Computed values

According to scalar-relativistic r2SCAN, an isolated Fe⁰–Ga⁰ atom pair (lowest-energy electronic solution found) has a highest occupied orbital energy (0.6 Å apart) of -5.93 eV, a highest occupied orbital energy (0.7 Å apart) of -5.79 eV, a highest occupied orbital energy (0.8 Å apart) of -4.94 eV, a highest occupied orbital energy (0.9 Å apart) of -4.40 eV, a highest occupied orbital energy (1 Å apart) of -4.16 eV and a highest occupied orbital energy (1.1 Å apart) of -4.06 eV.